Simulation summary

compound & space group & theory & spacing between the uppermost valence band and the next one of like spin [eV] \\
\hline
Ba(O2)2 & C2 & DFT (r2SCAN) & 0.23 \\
K3LiPu2O9 & P-3m1 & DFT (r2SCAN) & 0.00 \\
Na2Ag3F8 & P-1 & DFT (r2SCAN) & 0.01 \\
VO2 & Imm2 & r2SCAN+U & 0.00 \\
BaGeReO6 & P312 & DFT (r2SCAN) & 2.25 \\
Cs3PbCo2F9 & P-3m1 & r2SCAN+U & 0.00 \\
Gd3ReO8 & P2_1/c & DFT (r2SCAN) & 0.00 \\
Fe2(SeO3)3 & P6_3/m & r2SCAN+U & 0.00 \\
RbNaCoBr4 & P2_1/m & r2SCAN+U+rVV10 & 0.00 \\
Li3MnCl6 & P2_1/c & r2SCAN+U & 0.31 \\
glaserite-type Rb3NaRu2O8 & - & DFT (r2SCAN) & 0.00 \\
BaMgMnTe3 & Cmcm & r2SCAN+rVV10 & 0.00 \\